Computed values

| Compound | Functional | Remark | Result |
|---|---|---|---|
| interstitial Re inside the layer in free-standing monolayer 2H-WSe2 | rev-vdW-DF2 | the same atoms are lower as another defect; not checked against measurements | E_f (q = 0) vs. hcp Re 5.91 eV |
| Re on Mo's site beside O on Se's site in free-standing monolayer 2H-MoSe2 | hybrid DFT (HSE06) | a hybrid suits the metal reservoir poorly; a lower bound, as the guest's own compounds aren't counted; not checked against measurements | neutral formation energy E_form (Mo-rich, hcp Re reference for Re, gas-phase O2 reference for O) -0.47 eV; neutral formation energy E_form (Se-rich, hcp Re reference for Re, gas-phase O2 reference for O) -1.63 eV |
| WS2 (2H, freestanding monolayer, 2% biaxial compression) with F in place of one S atom | rev-vdW-DF2 | a lower bound, as the guest's own compounds aren't counted; not checked against measurements | E_form of the neutral defect, W-rich, F reference: F2 gas -1.42 eV; E_form of the neutral defect, S-rich, F reference: F2 gas -0.20 eV |